Calculated properties

According to DFT (PBEsol), In1 Ti3 (space group Pmmn) has a formation energy of -0.17 eV/atom. According to PET-OMat-S (machine-learned potential), Mg3 Se4 Zn1 (space group P-43m) has a formation energy of -1.11 eV/atom. According to r2SCAN-L, ZrTiAg (space group P4/mmm) has a formation energy of -0.02 eV/atom. At the hybrid DFT (HSE06) level, Sn4SSe2Te (space group C2/m) shows a formation energy of -0.33 eV/atom. At the PET-MAD-S 1.6 (machine-learned potential) level, Po2 Rb3 Ta1 Te2 (space group Fmm2) shows a formation energy of -0.86 eV/atom. At the BEEF-vdW level, S9 Sn4 Te1 Zr1 (space group P3m1) shows a formation energy of -0.62 eV/atom. At the hybrid DFT (HSE06) level, Al2 Pt3 Rh1 Y2 (space group P3m1) (remark: doubtful: it includes the strain energy of another functional's geometry) shows a formation energy of -1.27 eV/atom. At the PET-OMAD-S (machine-learned potential) level, Al1 Mo1 Nb2 (space group P42/mmc) shows a formation energy of -0.19 eV/atom. According to PET-OMat-S (machine-learned potential), Be1 Cu2 Ge1 Se4 (space group I-42m) has a formation energy of -0.36 eV/atom. According to vdW-DF-C09, La4 S3 Se3 (space group Pmc21) (remark: doubtful: it includes the strain energy of another functional's geometry) has a formation energy of -2.28 eV/atom. At the DFT (r2SCAN) level, Al1 Ba1 Cd1 (space group I4/mmm) shows a formation energy of -0.24 eV/atom. According to DFT (r2SCAN), LuLiO2 (space group P63/mmc) has a formation energy of -3.06 eV/atom. At the DFT (r2SCAN) level, LiGaH (space group R-3m) shows a formation energy of -0.26 eV/atom. At the DFT (r2SCAN) level, Zr3Pt2LiZn3 (space group P-62m) shows a formation energy of -0.67 eV/atom. At the DFT (r2SCAN) level, C4 Ge1 Pb3 Si1 Sn1 (space group P1) shows a formation energy of 0.87 eV/atom. At the DFT (PBEsol) level, Au1 Mg1 Rb1 Te2 (space group Cmme) shows a formation energy of -0.69 eV/atom. According to DFT (r2SCAN), Ge3P4 (space group P-43m) has a formation energy of 0.03 eV/atom. According to DFT-LDA, Li1 Rh1 Sb1 Y1 (space group F-43m) has a formation energy of -0.91 eV/atom. At the DFT-LDA level, Mo3 S4 Se2 (space group P3m1) (remark: doubtful: it includes the strain energy of another functional's geometry) shows a formation energy of -0.71 eV/atom. At the MACE-MPA-0 (machine-learned potential) level, Nb2 Ni1 Si2 (space group Immm) shows a formation energy of -0.71 eV/atom. At the hybrid DFT (HSE06) level, Sn4CGe3 (space group Amm2) shows a formation energy of 0.57 eV/atom. According to PET-OMat-S (machine-learned potential), Hf1 Mo2 Nb1 (space group Pm) has a formation energy of 0.01 eV/atom. According to r2SCAN+D3(BJ)-ATM, Br1 I1 Nb1 O1 (space group P1) has a formation energy of -1.77 eV/atom. According to r2SCAN+D3(BJ), magnesium fluorotitanate (space group Fm-3m) has a formation energy of -3.76 eV/atom. According to DFT (PBEsol), Mg4 O6 Sn1 Zn1 (space group P-3m1) has a formation energy of -2.20 eV/atom. At the PET-OMat-S (machine-learned potential) level, C1 N1 Ru2 Ta2 (space group Pm) shows a formation energy of -0.21 eV/atom. At the DFT (PBEsol) level, InGaV2O8 (space group C2/m) shows a formation energy of -2.16 eV/atom. At the PET-OMat-S (machine-learned potential) level, Al2 In1 N1 Sb2 (space group Cm) shows a formation energy of -0.23 eV/atom. According to MS0, D019 La3Al has a formation energy of -0.24 eV/atom. At the rev-vdW-DF2 level, InNiSb (space group F-43m) shows a formation energy of -0.15 eV/atom. At the rVV10 level, Ge1 Sc2 Te4 (space group R3m) shows a formation energy of -0.84 eV/atom. According to r2SCAN+SOC, Ga3 In3 La2 Sc4 (space group I4/mmm) has a formation energy of -0.58 eV/atom.